Simulation summary

PBE run on (110)-oriented Al2CuCo surface (Cmme, orthorhombic), film 8.5 angstroms in thickness finished: surface energy per unit area = 1.52 J/m²
PBEsol run on (100)-oriented RuTaN surface (P4/nmm, tetragonal), film 7.6 angstroms in thickness (remark: doubtful: it includes the strain energy of another functional's geometry) finished: surface energy per unit area = 3.01 J/m²
LDA run on (010)-oriented Zn3MgO4 surface (Cm, monoclinic), film 8.1 angstroms in thickness (remark: doubtful: it includes the strain energy of another functional's geometry) finished: surface energy per unit area = 1.50 J/m²
PBE run on (100)-oriented Pd2GeSi surface (Pmn2_1, orthorhombic), film 7.0 angstroms in thickness finished: surface energy per unit area = 1.14 J/m²
RPBE+D3 run on KInTe2 (I4/mcm), (101) surface, 11.4 Å film (remark: doubtful: it includes the strain energy of another functional's geometry) finished: surface energy per unit area = 0.42 J/m²
PBE run on (110)-oriented FeMnVTi surface (P4mm, tetragonal), film 6.1 angstroms in thickness (remark: doubtful: it includes the strain energy of another functional's geometry) finished: surface energy per unit area = 2.80 J/m²
EAM (force field) run on (010)-oriented FeMo surface (Cmme, orthorhombic), film 8.3 angstroms in thickness finished: surface energy per unit area = 1.71 J/m²
PBE run on (100)-oriented Ni2YSi2 surface (I4/mmm, tetragonal), film 3.9 angstroms in thickness (remark: doubtful: it includes the strain energy of another functional's geometry) finished: surface energy per unit area = 1.75 J/m²
PBEsol run on (010)-oriented NbZr2CN2 surface (Imm2, orthorhombic), film 6.8 angstroms in thickness finished: surface energy per unit area = 1.56 J/m²
LAK run on rock-salt LiCl (Fm-3m), (001) surface, 7.7 Å film (remark: doubtful: it includes the strain energy of another functional's geometry) finished: surface energy per unit area = 0.22 J/m²
optB88-vdW run on (100)-oriented Pt2GeSi surface (Pmn2_1, orthorhombic), film 7.3 angstroms in thickness (remark: doubtful: it includes the strain energy of another functional's geometry) finished: surface energy per unit area = 1.39 J/m²
PET-OMAD-S (machine-learned potential) run on (110)-oriented zincblende GaP surface, film 5.8 angstroms in thickness finished: surface energy per unit area = 0.92 J/m² [observed: surface energy 1.9 J/m² (zinc-blende, (110) face)]